Calculated properties

Q: What does r2SCAN+rVV10 give for Cd2Sc2O5 (C2/m)?
A: The formation enthalpy is -2.71 eV/atom.

Task: estimate the r2SCAN+U result for Sr6Ti9ReO26 (P-3m1, trigonal).
Answer: net magnetization 0.00 μB per atom